DFT-LDA predicts that a mercury-on-cadmium substitution in monoclinic CdSeTe4Zn4 (space group Cm, no. 8) (1/5 substitution) (remark: doubtful: it includes the strain energy of another functional's geometry) has a substitutional energy of 0.56 eV.
HSE06 hybrid DFT predicts that an arsenic-on-tellurium substitution in orthorhombic Cd3PbSe3Te (space group Pmm2, no. 25) (1/4 substitution) has a substitutional energy of 1.89 eV.